Calculated properties

At the PBEsol level, substitutional zinc on the tantalum site (Zn_Ta) in B-Ta2O5 [C2/c] (1 in 12) shows a largest single-site spin moment (m_max) of 0.792 Bohr magnetons.
At the LDA+U level, Mn3O4 [I41/a] shows a largest single-site spin moment (m_max) of 4.502 Bohr magnetons. When Mn3O4 (hausmannite, I41/amd) is measured, the ordered moment is 3.25 μB (for Mn, 4.7 K, octahedral B' site).
At the PBEsol+SOC level, NdO2 [C2/m] shows a largest single-site spin moment (m_max) of 2.785 Bohr magnetons and a magnitude of the largest atomic orbital magnetic moment of 2.199 Bohr magnetons.
At the HSE06 level, the CuNaF3(100) surface [Pnma] (11.1 Å film) (remark: doubtful: two programs disagree under PBEsol) shows a largest single-site spin moment (m_max) of 0.836 Bohr magnetons.